Calculated properties

r2SCAN gives YCuW2O8 (P2/c, no. 13) a root-mean-square displacement of Y along one axis at 0 K of 0.039 Å, a root-mean-square displacement of Cu along one axis at 0 K of 0.053 Å, a root-mean-square displacement of W along one axis at 0 K of 0.029 Å and a root-mean-square displacement of O along one axis at 0 K of 0.058 Å. r2SCAN+U gives CsFeF3 (C2/c) a root-mean-square displacement of Cs along one axis at 0 K of 0.043 Å, a root-mean-square displacement of Fe along one axis at 0 K of 0.044 Å and a root-mean-square displacement of F along one axis at 0 K of 0.067 Å. r2SCAN gives chalcopyrite CuAlSe2 (I-42d) a root-mean-square displacement of Cu along one axis at 0 K of 0.054 Å, a root-mean-square displacement of Al along one axis at 0 K of 0.052 Å and a root-mean-square displacement of Se along one axis at 0 K of 0.042 Å. r2SCAN predicts that rock-salt CdS (Fm-3m) has a root-mean-square displacement of Cd along one axis at 0 K of 0.043 Å and a root-mean-square displacement of S along one axis at 0 K of 0.057 Å. r2SCAN+rVV10 gives Pb2Cu3O2(NO3)2(SeO3)2 (Cmc2_1, no. 36) a root-mean-square displacement of Pb along one axis at 0 K of 0.036 Å, a root-mean-square displacement of Cu along one axis at 0 K of 0.043 Å, a root-mean-square displacement of N along one axis at 0 K of 0.062 Å, a root-mean-square displacement of Se along one axis at 0 K of 0.039 Å and a root-mean-square displacement of O along one axis at 0 K of 0.070 Å. r2SCAN+rVV10 gives cinnabar-type mercury selenide a root-mean-square displacement of Hg along one axis at 0 K of 0.044 Å and a root-mean-square displacement of Se along one axis at 0 K of 0.046 Å. r2SCAN+U predicts that K2SrNi(NO2)6 (Fm-3, no. 202) has a root-mean-square displacement of K along one axis at 0 K of 0.073 Å, a root-mean-square displacement of Sr along one axis at 0 K of 0.042 Å, a root-mean-square displacement of Ni along one axis at 0 K of 0.043 Å, a root-mean-square displacement of N along one axis at 0 K of 0.060 Å and a root-mean-square displacement of O along one axis at 0 K of 0.074 Å. r2SCAN+rVV10 predicts that AgInSnTe4 (I-4, no. 82) has a root-mean-square displacement of Ag along one axis at 0 K of 0.052 Å, a root-mean-square displacement of In along one axis at 0 K of 0.045 Å, a root-mean-square displacement of Sn along one axis at 0 K of 0.042 Å and a root-mean-square displacement of Te along one axis at 0 K of 0.043 Å. r2SCAN+rVV10 gives PtSnS4 (P2/m, no. 10) a root-mean-square displacement of Pt along one axis at 0 K of 0.029 Å, a root-mean-square displacement of Sn along one axis at 0 K of 0.037 Å and a root-mean-square displacement of S along one axis at 0 K of 0.048 Å. r2SCAN+U gives 9R-barium manganite (R-3m, no. 166) a root-mean-square displacement of Ba along one axis at 0 K of 0.036 Å, a root-mean-square displacement of Mn along one axis at 0 K of 0.035 Å and a root-mean-square displacement of O along one axis at 0 K of 0.056 Å. r2SCAN+rVV10 predicts that patronite vanadium tetrasulfide has a root-mean-square displacement of V along one axis at 0 K of 0.044 Å and a root-mean-square displacement of S along one axis at 0 K of 0.056 Å. r2SCAN gives Sr2CaAlO4F (Fmmm, no. 69) a root-mean-square displacement of Sr along one axis at 0 K of 0.040 Å, a root-mean-square displacement of Ca along one axis at 0 K of 0.047 Å, a root-mean-square displacement of Al along one axis at 0 K of 0.042 Å, a root-mean-square displacement of O along one axis at 0 K of 0.062 Å and a root-mean-square displacement of F along one axis at 0 K of 0.065 Å. r2SCAN gives NaInSe2 (R-3m, no. 166) a root-mean-square displacement of Na along one axis at 0 K of 0.075 Å, a root-mean-square displacement of In along one axis at 0 K of 0.041 Å and a root-mean-square displacement of Se along one axis at 0 K of 0.044 Å. r2SCAN gives Sc3As2S (Immm) a root-mean-square displacement of Sc along one axis at 0 K of 0.046 Å, a root-mean-square displacement of As along one axis at 0 K of 0.038 Å and a root-mean-square displacement of S along one axis at 0 K of 0.049 Å. r2SCAN+U gives Sr2CoTeO6 (P2_1/c, no. 14) a root-mean-square displacement of Sr along one axis at 0 K of 0.041 Å, a root-mean-square displacement of Co along one axis at 0 K of 0.040 Å, a root-mean-square displacement of Te along one axis at 0 K of 0.028 Å and a root-mean-square displacement of O along one axis at 0 K of 0.060 Å. r2SCAN predicts that ordered In0.5Al0.5P (I-42d, no. 122) has a root-mean-square displacement of In along one axis at 0 K of 0.040 Å, a root-mean-square displacement of Al along one axis at 0 K of 0.051 Å and a root-mean-square displacement of P along one axis at 0 K of 0.048 Å. r2SCAN predicts that ordered BeSe0.5S0.5 (I-42d, no. 122) has a root-mean-square displacement of Be along one axis at 0 K of 0.066 Å, a root-mean-square displacement of Se along one axis at 0 K of 0.038 Å and a root-mean-square displacement of S along one axis at 0 K of 0.046 Å. r2SCAN predicts that BaPb2IF5 (P4/nmm, no. 129) has a root-mean-square displacement of Ba along one axis at 0 K of 0.042 Å, a root-mean-square displacement of Pb along one axis at 0 K of 0.036 Å, a root-mean-square displacement of I along one axis at 0 K of 0.049 Å and a root-mean-square displacement of F along one axis at 0 K of 0.070 Å. r2SCAN+U predicts that In2AlMoO6 (R3) has a root-mean-square displacement of In along one axis at 0 K of 0.032 Å, a root-mean-square displacement of Al along one axis at 0 K of 0.043 Å, a root-mean-square displacement of Mo along one axis at 0 K of 0.030 Å and a root-mean-square displacement of O along one axis at 0 K of 0.052 Å. r2SCAN+rVV10 gives ordered BaTe0.8Se0.2 (Immm, no. 71) a root-mean-square displacement of Ba along one axis at 0 K of 0.042 Å, a root-mean-square displacement of Te along one axis at 0 K of 0.042 Å and a root-mean-square displacement of Se along one axis at 0 K of 0.049 Å. r2SCAN+rVV10 predicts that NH4(HF)4F (I41/a) has a root-mean-square displacement of N along one axis at 0 K of 0.080 Å, a root-mean-square displacement of H along one axis at 0 K of 0.146 Å and a root-mean-square displacement of F along one axis at 0 K of 0.087 Å. r2SCAN gives Sc5Sb3S (P6_3/mcm, no. 193) a root-mean-square displacement of Sc along one axis at 0 K of 0.048 Å, a root-mean-square displacement of Sb along one axis at 0 K of 0.036 Å and a root-mean-square displacement of S along one axis at 0 K of 0.048 Å. r2SCAN+U gives YMnO3 (yttrium manganite) (P6_3cm, no. 185) a root-mean-square displacement of Y along one axis at 0 K of 0.034 Å, a root-mean-square displacement of Mn along one axis at 0 K of 0.040 Å and a root-mean-square displacement of O along one axis at 0 K of 0.053 Å. r2SCAN gives Sr2CuRhO5 (Cmc2_1, no. 36) a root-mean-square displacement of Sr along one axis at 0 K of 0.039 Å, a root-mean-square displacement of Cu along one axis at 0 K of 0.048 Å, a root-mean-square displacement of Rh along one axis at 0 K of 0.032 Å and a root-mean-square displacement of O along one axis at 0 K of 0.057 Å. r2SCAN predicts that RhO2 (P42/mnm) has a root-mean-square displacement of Rh along one axis at 0 K of 0.027 Å and a root-mean-square displacement of O along one axis at 0 K of 0.050 Å. r2SCAN predicts that Cu3N (Pm-3m) has a root-mean-square displacement of Cu along one axis at 0 K of 0.048 Å and a root-mean-square displacement of N along one axis at 0 K of 0.051 Å. r2SCAN+rVV10 gives Nb2Te3 (C2/m, no. 12) a root-mean-square displacement of Nb along one axis at 0 K of 0.038 Å and a root-mean-square displacement of Te along one axis at 0 K of 0.036 Å. r2SCAN predicts that HfZr3O8 (I-42m) has a root-mean-square displacement of Hf along one axis at 0 K of 0.030 Å, a root-mean-square displacement of Zr along one axis at 0 K of 0.034 Å and a root-mean-square displacement of O along one axis at 0 K of 0.055 Å. r2SCAN+U gives Tl2Ni(SO4)2·6H2O (P2_1/c, no. 14) a root-mean-square displacement of Tl along one axis at 0 K of 0.048 Å, a root-mean-square displacement of Ni along one axis at 0 K of 0.048 Å, a root-mean-square displacement of H along one axis at 0 K of 0.136 Å, a root-mean-square displacement of S along one axis at 0 K of 0.050 Å and a root-mean-square displacement of O along one axis at 0 K of 0.074 Å. r2SCAN+rVV10 predicts that Pt2SnS6 (C2/m, no. 12) has a root-mean-square displacement of Pt along one axis at 0 K of 0.028 Å, a root-mean-square displacement of Sn along one axis at 0 K of 0.037 Å and a root-mean-square displacement of S along one axis at 0 K of 0.047 Å. r2SCAN gives CaZn (Cmcm, no. 63) a root-mean-square displacement of Ca along one axis at 0 K of 0.058 Å and a root-mean-square displacement of Zn along one axis at 0 K of 0.053 Å. r2SCAN gives Ca3Ta2O8 (I4_1/a, no. 88) a root-mean-square displacement of Ca along one axis at 0 K of 0.048 Å, a root-mean-square displacement of Ta along one axis at 0 K of 0.028 Å and a root-mean-square displacement of O along one axis at 0 K of 0.057 Å.